First-principles data

1. Dy1 Ge2 Pt2 (space group I4/mmm, #139): DFT (r2SCAN) average atomic basin volume of dysprosium from Bader analysis 16.9 Å³, average atomic basin volume of platinum from Bader analysis 21.6 Å³, average atomic basin volume of germanium from Bader analysis 15.9 Å³